Computed values

[r2SCAN+rVV10//rev-vdW-DF2] reaction Ru(chd)(CO)3* → Ru(CO)3* + chd* on Al-terminated RuAl(100) precovered with 14.9 Al per nm², 1.61 nm² cell, chd: 1,3-cyclohexadiene (remark: the same calculation in rev-vdW-DF2 missed its lab check on clean surfaces' barriers; the surface itself rearranges; the layer is metastable; DFT didn't follow the whole path): forward activation barrier from the adsorbed reactant = 0.28 eV
[LAK on r2SCAN geometries] amorphous InGaZnO_x (In/Ga/Zn molar ratio 2/1/1), In atom (bonded to 5 O; to 4 O without the defect; 3.99 Å from the defect) at an O vacancy with one H 2.6 Å away (charge -1; as H on metal; the missing O was bonded to 2 In and 2 Zn; the metals nearest to the vacant site are Zn at 1.6 Å, In at 1.9 Å, In at 2.1 Å, Zn at 2.5 Å and Zn at 3.5 Å) (remark: such values missed their lab check, which had only other elements; a learned potential made the glass; metals trap two of the electrons, and in HSE06 such forms are almost never as stable as charge +1): C_Q (e²qQ/h) of ¹¹⁵In = 238 MHz
[HISS] N on C's site with added H near the interface of nitrided SiO2 on the polar faces of 4H-SiC, 3.8 Å into the 4H-SiC from interface 1, the Si face, (0001), of 4H-SiC against nitrided SiO2 (remark: one site in one model; shallow levels aren't counted; its depth differs with its charge): most stable defect charge state at the valence-band edge of 4H-SiC = 2 e, defect charge state with the Fermi level at the conduction band edge of 4H-SiC = 0.00 e
[non-spin-polarized r2SCAN+rVV10//rev-vdW-DF2] the reaction N2* → 2 N* on η2-CuAl(001) (remark: the same calculation in rev-vdW-DF2 missed its lab check; these minima needn't be the lowest): forward energy barrier measured from the nearest reactant-side minimum along the reaction path = 1.075 eV, reverse barrier from the local minimum just after the transition state = 2.247 eV
[PW6B95-D3(BJ)//ωB97X-D3(BJ)] the gas-phase oxidative addition IrH(CO)3 + Si2H6 → IrH(SiH3)2(CO)3 (remark: the same calculation in ωB97M-V missed its lab check on transition metals' reaction enthalpies): ΔH_rxn at 298 K = -136.8 kJ/mol
[ωB97M-V//r2SCAN+rVV10] LaF3(0001), reaction La(SCH3)2* + F* → La vacancy + LaF(SCH3)2(g) at a top La atom (originally bonded to 9 F), A = 1.33 nm² per surface cell (remark: not checked against measurements): energy to desorb the etch product = 7.11 eV
[r²SCAN] interstitial H in a non-crystalline In-Ga-Sn mixed oxide (In:Ga:Sn = 4:1:1 by moles of metal), averaged over all O with 3 In and 1 Sn nearest neighbours (remark: a learned potential made the glass; not checked against measurements): relative energy with respect to the average oxygen site, charge +1 = 0.25 eV
[HSE06] 2H-aluminum nitride, Cd dopant on an Al site, charge 0, spin 1/2, about C3v symmetry, nucleus: Cd with 4 N at 2.12 to 2.26 Å, part of the defect, 2.26 Å from the atom with the most spin: Voronoi spin population of the atom = 0.052 electrons, N_s↑ − N_s↓ in the atom's PAW sphere = -0.016 electrons, site-projected net spin of p character (PAW sphere) = 0.026 electrons, d-orbital spin population in the atom's PAW sphere = 0.053 electrons, f component of the site's PAW-sphere spin magnetisation = 0.003 electrons
[r²SCAN] amorphous In-Ga-Zn oxide (In:Ga:Zn = 5:1:3), 96 O atoms, defect-free, quenched sample 6 (remark: not checked against measurements; a learned potential made the glass): std dev of initial-state ΔBE(O 1s) over atomic sites = 0.26 eV, initial-state min(E_B) − ⟨E_B⟩ for O 1s = -0.58 eV, highest initial-state O 1s core-level shift (CLS) with respect to the atoms' mean binding energy = 0.65 eV
[r²SCAN] amorphous InGaZnO_x (In/Ga/Zn molar ratio 1/3/6), Ga atom (bonded to 4 O; 3.82 Å from the defect) at interstitial H (charge -1; as H on metal; nearest metals Zn at 1.6 Å, Zn at 1.8 Å, Zn at 2.6 Å, Ga at 2.9 Å and Ga at 3.4 Å) (remark: such values missed their lab check; a learned potential made the glass; usually not the lowest form at this charge; includes a lasting rearrangement of the glass): ⁷¹Ga QCC (C_Q) = -21.4 MHz, asymmetry parameter η of the electric field gradient tensor = 0.64
[r2SCAN ΔSCF on HSE06 geometries] amorphous In3GaZn2O8 with an amorphous Al2O3 overlayer, Zn atom (bonded to 3 O at 1.99 to 2.12 Å and 1 Zn at 2.48 Å; 2.0 Å from the defect's centre; 7.3 Å into the amorphous In3GaZn2O8 from the other interface) at an O vacancy (charge 0; 6.8 Å into the amorphous In3GaZn2O8 from the interface) in a stack (remark: atoms' shifts narrowly missed their lab check; one small model of the interface; includes a wider rearrangement of the stack; atoms move off their sites): ΔE_B(Zn 2p) relative to the same atom in the defect-free system = -0.58 eV
[ωB97M-V//r2SCAN+rVV10] HNMe2 adsorbed on bare amorphous HfO2, non-dissociative adsorption, θ = 0.84 nm⁻² (remark: not checked against measurements; one small patch, and a learned potential made the glass): E_ad (negative values indicate attraction to the surface) = -2.07 eV